Calculated properties

We ran PBEsol on a Sn-for-Cu substitution in stannite Cu2ZnGeSe4 [I-42m] (1 out of 8) and found that its substitution energy is 1.60 eV.
When an As-for-O substitution (site 3 of 4) in Bi2Al4O9 [Pbam] (1 out of 18) is calculated with MS0 (remark: doubtful: it includes the strain energy of another functional's geometry), the substitution energy is 7.99 eV.
We ran MACE-MPA-0+D3(BJ) (machine-learned potential) on a neutral vacant S site (site 2 of 5) in ordered Cd0.4Zn0.6S [Cm] (30-atom simulation cell, with respect to the elemental phases) and found that its ΔEf is 3.70 eV.
When a Mg-for-Mn substitution (site 1 of 2) in BiInMn2O6 [R3] (1 out of 8) is calculated with TM, the M_tot per cell is 27 μB and the largest on-site spin moment is 4.056 μB.